First-principles data

## CdI2-type SiS2, -0.5% uniaxial strain along [11-20]
optB88-vdW results
minimum optical phonon frequency ω_min at the Γ point (imaginary modes negative): 224.9 1/cm

## Hf-Au-Al compound HfAu4Al3 in P4/mmm, #123
GGA-PBEsol results
minimum optical phonon frequency ω_min at the Γ point (imaginary modes negative): 21.56 1/cm

## In2Na2S3Se in C2, #5
GGA-PBEsol results
minimum optical phonon frequency ω_min at the Γ point (imaginary modes negative): 63.64 1/cm
mean electronic dielectric constant ε_∞: 4.853
long-wavelength index of refraction (isotropic average): 2.203

## Sr3CuAg2As3 (strontium copper silver arsenide) in R32, #155, -2% biaxial strain in the (10-10) plane
GGA-PBEsol results
minimum optical phonon frequency ω_min at the Γ point (imaginary modes negative): 69.35 1/cm

## Zr-Ni-Ga compound Zr6NiGa2 in P-62m, #189, at 2 GPa
PET-MAD-S 1.6 (machine-learned potential) results
minimum optical phonon frequency ω_min at the Γ point (imaginary modes negative): 101.1 1/cm

## In4Ga3P3As4 in R3m, +1.5% uniaxial strain along [0001]
PET-OMat-S (machine-learned potential) results
minimum optical phonon frequency ω_min at the Γ point (imaginary modes negative): 29.07 1/cm

## YZnGa in P63mc, at 4 GPa
HISS results
minimum optical phonon frequency ω_min at the Γ point (imaginary modes negative): 124.1 1/cm

## Rb3CrO3F3 in R3, on the lattice of Rb3MoO3F3
HISS results
minimum optical phonon frequency ω_min at the Γ point (imaginary modes negative): 62.71 1/cm

## CsNO2 in Imm2, #44
MACE-MPA-0 (machine-learned potential) results
remark: doubtful: it relaxed to a cell whose proportions differ from the given one's by over 8%
minimum optical phonon frequency ω_min at the Γ point (imaginary modes negative): 80.17 1/cm

## Ir5Ni in P4/mmm, -2% biaxial strain in the (110) plane
SevenNet-0 (machine-learned potential) results
minimum optical phonon frequency ω_min at the Γ point (imaginary modes negative): 44.24 1/cm

## Sc2Se3 (scandium selenide) in R-3c, #167
r²SCAN results
minimum optical phonon frequency ω_min at the Γ point (imaginary modes negative): 84.84 1/cm
direction-averaged lattice contribution to the thermal conductivity at room temperature: 4.945 W m-1 K-1
in-plane (⊥ c) lattice thermal conductivity at room temperature: 4.206 W m-1 K-1
c-axis phonon thermal conductivity κ_ph at room temperature: 6.425 W m-1 K-1
average lattice thermal conductivity of the isotopically pure crystal at room temperature: 5.029 W m-1 K-1

## Rb3TeF in Pm-3m
r²SCAN results
minimum optical phonon frequency ω_min at the Γ point (imaginary modes negative): 49.38 1/cm
direction-averaged lattice contribution to the thermal conductivity at room temperature: 0.627 W m-1 K-1
average lattice thermal conductivity of the isotopically pure crystal at room temperature: 0.629 W m-1 K-1

## Au2B (gold boride) in Pnnm, #58, on the lattice of Pt2B
HSE06 results
minimum optical phonon frequency ω_min at the Γ point (imaginary modes negative): -54.44 1/cm

## Ag2In2SeS3 in C2
SevenNet-l3i5 (machine-learned potential) results
minimum optical phonon frequency ω_min at the Γ point (imaginary modes negative): 33.66 1/cm

## La-Cd-Ga compound La4Cd3Ga in R-3m, #166, on the lattice of La4Zn3Ga
r²SCAN results
minimum optical phonon frequency ω_min at the Γ point (imaginary modes negative): 50.92 1/cm

## Mg-Lu-Cu-Ag compound MgLuCu3Ag in R3m, #160
r²SCAN results
minimum optical phonon frequency ω_min at the Γ point (imaginary modes negative): 83.17 1/cm

## Zn4Pb2S5Se in R3m, #160
GGA-PBEsol results
minimum optical phonon frequency ω_min at the Γ point (imaginary modes negative): -27.47 1/cm

## Ir-Pt-Ni compound Ir2PtNi in I-4m2, #119, +1.5% biaxial strain in the (001) plane, other dimensions held
GGA-PBEsol results
minimum optical phonon frequency ω_min at the Γ point (imaginary modes negative): 134.6 1/cm

## tetragonal MoSrO4
r²SCAN results
minimum optical phonon frequency ω_min at the Γ point (imaginary modes negative): 96.38 1/cm
mean electronic dielectric constant ε_∞: 3.458
long-wavelength index of refraction (isotropic average): 1.860
double refraction (n_e − n_o): 0.002
measured: refractive index = 1.91 (at 589 nm)

## W2SO5 in P4mm, +0.5% biaxial strain in the (110) plane
HSE06 results
remark: doubtful: two programs disagree under PBEsol
minimum optical phonon frequency ω_min at the Γ point (imaginary modes negative): -43.49 1/cm

## TaNO in I41md, +1.5% biaxial strain in the (001) plane, other dimensions held
GGA-PBEsol results
minimum optical phonon frequency ω_min at the Γ point (imaginary modes negative): 78.48 1/cm
mean electronic dielectric constant ε_∞: 7.515
long-wavelength index of refraction (isotropic average): 2.741

## Cu2SiO3 in Cmc21
r²SCAN+D3(BJ) results
minimum optical phonon frequency ω_min at the Γ point (imaginary modes negative): 23.41 1/cm

## Cs2TlInCl4 in P2/m, on the lattice of Cs2TlInBr4
HSE06 results
minimum optical phonon frequency ω_min at the Γ point (imaginary modes negative): -44.95 1/cm

## KHg2InSe4 (potassium mercury indium selenide) in I222, #23
HSE06 results
minimum optical phonon frequency ω_min at the Γ point (imaginary modes negative): 30.13 1/cm